Within r2SCAN meta-GGA, Mn at the Σ11 (113)[1-10] symmetric tilt grain boundary in fcc Ir (substituting on the most open Ir site, one solute atom per 0.86 nm²) (remark: this method missed its lab check) is found to have a segregation energy ΔE_seg from a bulk Ir substitutional site (negative if bound) of -0.06 eV.